DFT results

crystal, symmetry, system, theory, remark, result
Zn8S3O2SeTe2, Pmm2, -, HSE06, -, mean density of states in a window of roughly ±0.4 eV centred on EF 0.059 states/eV per atom
trigonal Ti₂ScBa₃O₉, "P3̄m1, trigonal", -, PBEsol+U, -, mean density of states in a window of roughly ±0.4 eV centred on EF 0.546 states/eV per atom; maximum spin magnetic moment on a single atom 0.087 μB
NbCo2, Fd-3m, "Fe substituting for Nb, 1 in 8", HISS, "doubtful: the cells may be in different spin or electronic states, so their differences needn't come from the stated change", mean density of states in a window of roughly ±0.4 eV centred on EF 0.378 states/eV per atom; net spin magnetisation per cell 35.61 μB
L12 Ni3Ge, Pm-3m, -, HSE06, "doubtful: the average over energy may be far from the value at the Fermi level itself, and can even change the other way", mean density of states in a window of roughly ±0.4 eV centred on EF 0.436 states/eV per atom
orthorhombic GaAu, "Pnma, orthorhombic", "substitutional Pt impurity at the Au site, 1 in 16", r2SCAN+SOC, -, mean density of states in a window of roughly ±0.4 eV centred on EF 0.244 states/eV per atom
orthorhombic Al₃Fe₃CuMn, "Imm2, orthorhombic", -, r2SCAN, doubtful: it relaxed to a cell whose proportions differ from the given one's by over 8%, mean density of states in a window of roughly ±0.4 eV centred on EF 0.526 states/eV per atom; spin polarisation in the vicinity of the Fermi level -19.36 %; maximum spin magnetic moment on a single atom 3.719 μB; formation energy referenced to the Immm phases of Mn₂Fe₃Al₃ and Cu₂Fe₃Al₃ -84.59 meV atom⁻¹
trigonal V₇Ti₅, "P3̄m1, trigonal", "substitutional Zr impurity at the Ti site (next to 6 V), 1 in 15", PBEsol, -, mean density of states in a window of roughly ±0.4 eV centred on EF 1.742 states/eV per atom
paramontroseite VO2, Pnma, "H substituting for O (site 1 of 2), 1 in 16", r2SCAN+rVV10, -, mean density of states in a window of roughly ±0.4 eV centred on EF 0.409 states/eV per atom; spin polarisation in the vicinity of the Fermi level 99.95 %; net spin magnetisation per cell 9 μB; maximum spin magnetic moment on a single atom 1.042 μB